Simulation summary

α-aluminum oxide, substitutional Ga on the Al site ($\mathrm{Ga_{Al}}$), spin magnetic moments of 1 and 0 μB in charge states +1 and 0, respectively; HSE06 + one-dimensional multiphonon theory (remark: from an extrapolated curve; such values missed their lab check badly, and real capture can be far faster); hole capture cross section by direct multiphonon emission at room temperature for the defect in charge state 0: 5.7e-18 cm²; hole capture cross section by direct multiphonon emission at 150 K for the defect in charge state 0: 6.2e-19 cm²; hole capture cross section by direct multiphonon emission at 450 K for the defect in charge state 0: 2.7e-17 cm²; C$_{p}$ (300 K, direct multiphonon capture, defect charge q = 0 before capture): 4.5e-11 cm³/s; activation energy of the hole capture cross section near 300 K for charge state 0: 0.10 eV
monoclinic hafnia, B interstitial defect ($\mathrm{B_{i}}$), M$_{tot}$ = 1 μ_B at q = +2, M$_{tot}$ = 0 μ_B at q = +1, metastable state at q = +2; DD-r2SCAN + one-dimensional multiphonon theory with HSE06 coupling (remark: one charge is never the lowest (negative U); other routes probably dominate; such values missed their lab check badly, and real capture can be far faster); electron-capture cross section of the +2 charge state at room temperature, direct multiphonon process: 2.2e-18 cm²
IGZO in P2/m, #10, O vacancy complexed with substitutional Al on the Zn site ($\mathrm{V_{O}}$–$\mathrm{Al_{Zn}}$), cation-ordered structure, O site coordinated by 3 In + 1 Zn (mean distance 2.12 Å), total magnetic moment 0 μB for q = +3 and 1 μB for q = +2; r2SCAN + one-dimensional multiphonon theory with HSE06 coupling (remark: one charge is never the lowest (negative U); the pair isn't bound at some charges; the repulsion is overstated; such values missed their lab check badly, and real capture can be far faster); hole capture cross section by direct multiphonon emission at room temperature for the defect in charge state +2: 6.5e-24 cm²
silicon, substitutional Zn impurity complexed with a substitutional C impurity ($\mathrm{Zn_{Si}}$–$\mathrm{C_{Si}}$), spin magnetic moments of 1 and 0 μB in charge states -1 and -2, respectively; r2SCAN + one-dimensional multiphonon theory with HSE06 coupling (remark: such values missed their lab check badly, and real capture can be far faster); electron-capture cross section of the -1 charge state at room temperature, direct multiphonon process: 2.1e-18 cm²
alpha-quartz silicon dioxide in P3$_{2}$21, #154, substitutional Re on the Si site ($\mathrm{Re_{Si}}$), M$_{tot}$ = 1 μ_B at q = 0, M$_{tot}$ = 2 μ_B at q = -1, metastable state at q = -1; HISS + one-dimensional multiphonon theory with HSE06 coupling (remark: from an extrapolated curve; other routes probably dominate; depends on where the coupling is taken; such values missed their lab check badly, and real capture can be far faster); electron-capture cross section of the 0 charge state at room temperature, direct multiphonon process: 4.3e-19 cm²
bixbyite indium(III) oxide, substitutional Bi on the In site ($\mathrm{Bi_{In}}$), at the In site with 6 O neighbors (average distance 2.19 Å), spin moment 1 μB in the +1 charge state and 0 μB in the 0 charge state; r2SCAN + one-dimensional multiphonon theory with HSE06 coupling (remark: the host also self-traps holes; such values missed their lab check badly, and real capture can be far faster); hole capture cross section by direct multiphonon emission at room temperature for the defect in charge state 0: 6.3e-18 cm²
beta-silicon nitride, substitutional Sb on the Si site ($\mathrm{Sb_{Si}}$), spin magnetic moments of 0 and 1 μB in charge states -1 and -2, respectively; HSE06 + one-dimensional multiphonon theory (remark: it has rearranged away from the named sites; such values missed their lab check badly, and real capture can be far faster); electron-capture cross section of the -1 charge state at room temperature, direct multiphonon process: 4.8e-21 cm²; electron-capture cross section of the -1 charge state at 150 K, direct multiphonon process: 7.7e-22 cm²; electron-capture cross section of the -1 charge state at 450 K, direct multiphonon process: 1.1e-20 cm²; electron capture coefficient C$_{n}$ at room temperature by direct multiphonon capture, initial charge state -1: 6.7e-14 cm³/s; E$_{σ}$ for electron capture near 300 K, initial charge state q = -1: 0.06 eV
beta-Ga2O3 in C2/m, Mn on Ga's site, on the Ga site with 6 O neighbours at a mean 2.00 Å, net spin 3 μB at charge +1 and 4 μB at charge 0; HISS + one-dimensional multiphonon theory with HSE06 coupling (remark: from an extrapolated curve; other routes probably dominate; depends on where the coupling is taken; such values missed their lab check badly, and real capture can be far faster); electron-capture cross section of the +1 charge state at room temperature, direct multiphonon process: 3.7e-19 cm²
gallium(III) nitride, O interstitial defect ($\mathrm{O_{i}}$), M$_{tot}$ = 1 μ_B at q = -1, M$_{tot}$ = 0 μ_B at q = -2, metastable state at q = -1; HISS + one-dimensional multiphonon theory with HSE06 coupling (remark: one charge is never the lowest (negative U); depends on where the coupling is taken; such values missed their lab check badly, and real capture can be far faster); electron-capture cross section of the -1 charge state at room temperature, direct multiphonon process: 1e-18 cm²
4H-silicon carbide, Si vacancy ($\mathrm{V_{Si}}$), at the k site of Si, total magnetic moment 2 μ_B for q = -2 and 1 μ_B for q = -3; DD-r2SCAN + one-dimensional multiphonon theory with HSE06 coupling (remark: from an extrapolated curve; such values missed their lab check badly, and real capture can be far faster); electron-capture cross section of the -2 charge state at room temperature, direct multiphonon process: 5.9e-21 cm²
monoclinic zirconium dioxide, substitutional Te on the O site ($\mathrm{Te_{O}}$), 4-fold Zr-coordinated O site, mean distance 2.21 Å, total magnetic moment 1 μB for q = +5 and 0 μB for q = +4, metastable configuration for q = +4; DD-r2SCAN + one-dimensional multiphonon theory with HSE06 coupling (remark: it has rearranged away from the named sites; one charge is never the lowest (negative U); an unsure charge correction; the host also self-traps holes; the repulsion is overstated; depends on where the coupling is taken; such values missed their lab check badly, and real capture can be far faster); hole capture cross section by direct multiphonon emission at room temperature for the defect in charge state +4: 5e-24 cm²
zinc-blende InP in F-43m, vacancy of P, net spin 0 μB at charge +3 and 1 μB at charge +2; HSE06 + one-dimensional multiphonon theory (remark: one charge is never the lowest (negative U); from an extrapolated curve; other routes probably dominate; such values missed their lab check badly, and real capture can be far faster); electron-capture cross section of the +3 charge state at room temperature, direct multiphonon process: 1e-14 cm²; electron-capture cross section of the +3 charge state at 150 K, direct multiphonon process: 7.4e-16 cm²; electron-capture cross section of the +3 charge state at 450 K, direct multiphonon process: 2.6e-14 cm²; electron capture coefficient C$_{n}$ at room temperature by direct multiphonon capture, initial charge state +3: 4.2e-07 cm³/s; E$_{σ}$ for electron capture near 300 K, initial charge state q = +3: 0.08 eV